Simulation summary

FeIrPt6 in I4/mmm by DFT (PBEsol) -> formation energy -0.09 eV per atom
Ga2GeSe in I-42d by r2SCAN meta-GGA -> formation energy -0.35 eV per atom